1. ThTe5 (P4/nmm): r²SCAN+rVV10 volume 33.4 Å³ per atom
2. SrBeSi (P-6m2): DFT (r2SCAN) density 3.20 g/cm³, energy above competing phases 46 meV/atom, states at Fermi level 0.32 per eV per atom
3. TlBiF4 (C2/m): r²SCAN+rVV10 magnetic moment 0.00 μB per atom
4. RbTl$_{2}$BSe$_{3}$ (P2$_{1}$3, #198): hybrid DFT (HSE06) calculated band gap 2.42 eV
5. brucite Mg(OH)$_{2}$ (P-3m1, #164): rev-vdW-DF2 formation energy -1.82 eV per atom; vs experiment: formation enthalpy -924.66 kJ/mol (brucite, 298.15 K)
6. Zr$_{2}$GeO$_{6}$ (C2, #5): DFT (r2SCAN) formation energy -3.02 eV per atom
7. LiRh$_{2}$Sb (Fm-3m, #225): DFT (PBEsol) mean linear thermal expansion at 300 K in the full quasi-harmonic approximation by PBEsol 10.9 10⁻⁶/K, share of the other modes' expansion at 300 K that stiffening modes cancel, by PBEsol 0.0 %
8. AgHg3Te3I (Cm): DFT (r2SCAN) density 7.07 g/cm³, energy above competing phases 31 meV/atom, cohesive energy 1.74 eV/atom
9. TiFeRh$_{2}$ (Fm-3m, #225): DFT (r2SCAN) formation energy -0.53 eV per atom
10. Li$_{2}$LaSiN$_{3}$ (C2/m, #12): DFT (r2SCAN) magnetic moment 0.00 μB per atom
11. BaZn2P2 (Pnma), temperature: 300: r²SCAN+rVV10 lattice thermal conductivity in its best direction at 300 K by the Boltzmann equation in r2SCAN 4.71 W/(m K), mean lattice thermal conductivity with one isotope of each element at 300 K by the Boltzmann equation in r2SCAN 3.67 W/(m K), share of the heat-carrying phonons' scattering that is by four-phonon collisions at 300 K by the Boltzmann equation in r2SCAN 5 %, free path beyond which half of the heat is carried at 300 K by the Boltzmann equation in r2SCAN 51.0 nm
12. Cs$_{3}$ScGe$_{3}$Cl$_{12}$ (R3m, #160): r²SCAN, of the electrons alone, at long wavelengths birefringence 0.041, refractive index 1.863
13. BaHg$_{3}$Te (P4/nmm, #129): DFT (r2SCAN) formation energy -0.75 eV per atom
14. KPt4P2 (Cmmm): DFT (r2SCAN) volume 19.2 Å³ per atom
15. α-PbO2-type MgH$_{2}$: hybrid DFT (HSE06) calculated least direct gap 4.89 eV
16. Mg2RhPt (Fm-3m): DFT (r2SCAN) phonon-limited resistivity at 300 K along the best direction in r2SCAN 3.65 μΩ cm, ratio of the highest to the lowest resistivity by direction in r2SCAN 1, phonon-limited resistivity at 77 K by Ziman's formula in r2SCAN 0.63 μΩ cm, rise of the phonon-limited resistivity with temperature at 300 K in r2SCAN 0.361 % per K, Drude lifetime of the electrons at 300 K in r2SCAN 33.5 fs, plasma energy in r2SCAN 6.33 eV
17. YHfO2N (R3m), gap: HSE06, wavelength: 589, thickness: 500: an independent-particle absorption spectrum (r²SCAN+rVV10, shifted to HSE06's gap) calculated height of the onset of absorption above the band gap 0.53 eV, spread of the onset of absorption between polarisations 0.08 eV, absorption coefficient at 589 nm 0.00 per μm, limiting solar efficiency of a film 500 nm thick 0.1 %, refractive index at 589 nm 2.22, birefringence at 589 nm 0.130
18. GaGeP (Pmn2$_{1}$, #31), gap: HSE06, wavelength: 589, thickness: 500: DFT (r2SCAN) calculated Kane energy of the transition across the least direct gap 0.00 eV
19. Cu$_{2}$ZnIn (Pnma, #62): DFT (r2SCAN) magnetic moment 0.00 μB per atom
20. ordered W$_{0.5}$Mo$_{0.5}$SeS (P-6m2, #187): r²SCAN+D4 density-of-states mass of the electrons 1.94 mₑ, electrons' least distance to the next band, among the states near their edge 1.32 eV, electron mass in the lightest direction 0.42 mₑ, electrons' distance to the next band at their edge 1.35 eV, density-of-states mass of the holes 1.00 mₑ, holes' least distance to the next band, among the states near their edge 0.44 eV
21. Cs$_{2}$Mo$_{3}$S$_{3}$ (P-6m2, #187): r²SCAN+rVV10 formation energy -0.89 eV per atom
22. CsAgCl$_{2}$ (R-3m, #166): hybrid DFT (HSE06) calculated band gap 4.03 eV; vs experiment: CsAgCl2 (Cmcm): optical gap 4.38 eV (powder, indirect, microcrystals grown with NaCl additive (Na/Ag = 0.5), Tauc plot)
23. BaTl (Pm-3m, #221): DFT (r2SCAN) largest atomic moment 0.46 μB, magnetisation 0.00 T, lead of parallel spins over the best other order -37 meV per magnetic atom
24. Li3CrO2F2 (R-3m): r²SCAN+U magnetic moment 0.00 μB per atom